Calculated properties

Compound  Case  Theory  Remark  Result
initially bare α-quartz SiO2(0001), closed by siloxane bridges, after adsorbing 7.0 HF per nm²  1.44 nm² cell  RPBE//r2SCAN+rVV10  a rebuilt layer, which a real surface needn't reach  modification-induced vacuum level shift, measured against the potential deep inside the slab -0.33 eV
gas-phase HfF4(OH2) fragmenting into HfF3(OH2) and atomic fluorine  -  ωB97M-V//ωB97X-D3(BJ)  not checked against measurements  bond cleavage energy at 0 K 7.00 eV
the gas-phase protolysis Cu(hfac)(vtms) + HCl → Cu(vtms)Cl + Hhfac  Hhfac: hexafluoroacetylacetone (enol), hfac: hexafluoroacetylacetonate, vtms: vinyltrimethylsilane, SiC5H12  ωB97X-D3(BJ)  -  length of the newly formed Cu–Cl bond in the first product 2.10 Å; Cu–Cl Mayer bond order in the first product (new bond) 0.94; first product's Hirshfeld charge on copper 0.36 e; length of the new hydrogen–oxygen bond in the second reaction product 0.99 Å; Mayer bond order of the second product's new hydrogen–oxygen bond 0.88
low-density amorphous InGaZnO4 (4.75 g/cm³)  In atom (with a share of the trapped electrons; neighbours O at 2.12, 2.18 and 2.30 Å; nearest metal Ga at 3.04 Å; 1.62 Å from the defect) at an O vacancy (charge 0; the missing O was bonded to 3 In and 1 Ga; nearest metals In at 1.6 Å, In at 2.2 Å, In at 2.5 Å, Ga at 2.6 Å and Zn at 3.4 Å)  r2SCAN  such values missed their lab check, which had only other elements; a learned potential made the glass  ¹¹⁵In quadrupolar coupling constant C_Q -381 MHz; EFG asymmetry parameter η 0.76